First-principles data

crystal  space group  method  incompressibility [GPa]
LiNbIrIn  F-43m  PET-MAD-S 1.6+D3(BJ) (machine-learned potential)  170
La2GaAl2Ge  P-6m2  HISS+SOC  77
PbNb2O6  C2/m  r2SCAN  97
HgAsP  R3m  r2SCAN  24